First-principles data

SG4 run on Bi2S2Te [I4/mmm] finished: volume = 26.4 Å³/atom
r2SCAN+rVV10 run on Zr3SSeTe4 [P3m1], +1% isotropic strain within the (0001) plane finished: volume = 29.1 Å³/atom
DFT (LDA) run on Y3GaAl2N6 [P3m1] finished: volume = 13.9 Å³/atom
optB86b-vdW run on Zr2InS4 [P2/m] finished: volume = 25.0 Å³/atom